First-principles data

tetragonal Tl2CdF4 in I4/mmm, at the lattice parameters of Tl2ZnF4 by PBEsol (remark: without LO-TO splitting) => highest-frequency Γ mode without LO–TO splitting 636 cm⁻¹
monoclinic Zn4Hg2Se4TeS in Cm by r²SCAN => frequency of the lowest Γ-point optical mode (negative values denote imaginary frequencies) 16.31 cm⁻¹